{"formula": "wurtzite AlN", "sg": "No. 186", "case": "iron interstitial", "xc": "hybrid DFT (HSE06)", "remark": "a lower state may be missing; less sure for a partly filled d or f shell; the host's gap may be too narrow; this method missed its lab check", "(2+/1+) thermodynamic transition level above the valence band edge [eV]": 2.04, "(2+/1+) thermodynamic transition level below the conduction band edge [eV]": 3.56, "(1+/0) thermodynamic transition level above the valence band edge [eV]": 4.05, "(1+/0) thermodynamic transition level below the conduction band edge [eV]": 1.54}
{"formula": "ferroelectric LiTaO3", "sg": "No. 161", "case": "ruthenium dopant on a tantalum site", "xc": "hybrid DFT (HSE06)", "remark": "less sure for a partly filled d or f shell; the host's gap is unsure", "(2-/3-) thermodynamic transition level above the valence band edge [eV]": 4.27, "(2-/3-) thermodynamic transition level below the conduction band edge [eV]": 1.22}
{"formula": "B-Ta2O5", "case": "erbium dopant on a tantalum site", "xc": "hybrid DFT (HSE06)", "remark": "the host's gap is unsure; 4f levels left out", "(0/2-) thermodynamic transition level above the valence band edge [eV]": 1.16, "(0/2-) thermodynamic transition level below the conduction band edge [eV]": 3.60}
{"formula": "tetragonal rutile SnO2", "case": "palladium interstitial", "xc": "G0W0@r2SCAN + r2SCAN relaxation energies", "remark": "a lower state may be missing; less sure for a partly filled d or f shell; the host's gap may be too narrow; not converged with the cell's size; not checked against measurements", "(2+/1+) thermodynamic transition level above the valence band edge [eV]": 2.54}